Calculated properties

Si-H bond oxidation by H2O2 in aqueous solution (Si cluster model Si(SiH3)3-H), no further explicit waters, etchant at 1 mol/L, one-step oxidation by ωB97M-V/SMD//B3LYP-D4 (remark: this method missed its lab check) -> Gibbs free energy of the reactant complex relative to the separated reactants at 25 °C 24.9 kJ mol⁻¹, G(product complex) − G(separated reactants) at 25 °C -386.2 kJ mol⁻¹